Crystal	Space group	System	Functional	Remark	Defect formation energy [eV]
Cr₂Hf₂C₃	R3m	neutral hafnium monovacancy (3-fold site), 28-atom cell, from the pure elements	DFT (PBEsol)	doubtful	5.2
Ba₂ScRuO₆	Fm3̄m	neutral oxygen monovacancy, 30-atom cell, from the pure elements	MACE-MPA-0 (machine-learned potential)	not the ground state	3.4
CaMg₃Zn₈	Cm	neutral zinc monovacancy (site 3 of 4), 36-atom cell, from the pure elements	r2SCAN meta-GGA	-	0.7
ScGa₄Al₃N₈	Cm	neutral interstitial oxygen atom, 32-atom cell, from the pure elements	DFT (PBEsol)	-	0.2
SnGe2STe2	Pm	neutral Sn-on-S antisite (next to 4 Ge and 2 Sn), 24-atom cell, from the pure elements	PET-MAD-S 1.6 (machine-learned potential)	-	1.8
LiOH	P4/nmm	neutral O interstitial, 48-atom cell, from the pure elements	HSE06+D3(BJ)	doubtful: it includes the strain energy of another functional's geometry	1.2
Cu14ZnGe	Amm2	neutral Cu vacancy (site 4 of 7), 48-atom cell, from the pure elements	DFT-LDA	doubtful: it includes the strain energy of another functional's geometry	1.7
BaCuBiTe₃	P1̄	neutral bismuth monovacancy, 36-atom cell, from the pure elements	PET-OMat-S+D3(BJ) (machine-learned potential)	-	1.9
Sr₅Ca₂	C2/m	neutral calcium monovacancy, 28-atom cell, Ca-rich	MACE-MPA-0 (machine-learned potential)	-	0.9
Mg₂TaAlB₈	P6/mmm	neutral aluminum monovacancy, 48-atom cell, from the pure elements	vdW-DF-cx	doubtful: it includes the strain energy of another functional's geometry	2.4
Sc₂Ni₁₂P₇	P6̄	neutral phosphorus on the scandium site (15-fold site), 42-atom cell, from the pure elements	r2SCAN+rVV10	-	5.0
MgZn₅S₅Se	Pm	neutral sulfur monovacancy (site 3 of 5), 24-atom cell, from the pure elements	PET-OMAD-S (machine-learned potential)	-	3.7
MgZnSe₂	Cm	neutral selenium monovacancy (site 5 of 8), 32-atom cell, from the pure elements	HSE06 hybrid DFT	doubtful: it includes the strain energy of another functional's geometry	3.9
CaPt₄Al₆	P6̄m2	neutral aluminum on the platinum site (10-fold site), 66-atom cell, from the pure elements	HSE06 hybrid DFT	doubtful: it includes the strain energy of another functional's geometry	1.9
V₆AlSn	Pm3̄	neutral tin monovacancy, 32-atom cell, from the pure elements	r2SCAN meta-GGA	-	3.8
PbGeP₂O₈	C2/c	neutral phosphorus on the germanium site, 48-atom cell, from the pure elements	r2SCAN+rVV10	doubtful: it includes the strain energy of another functional's geometry	3.1